Computed values

compound, space group, theory, mass density [g/cm³]
C4H14Ga2N2Se5, C2/c, r²SCAN+rVV10, 2.97
GaCr2V2Se8, Imm2, r2SCAN, 5.41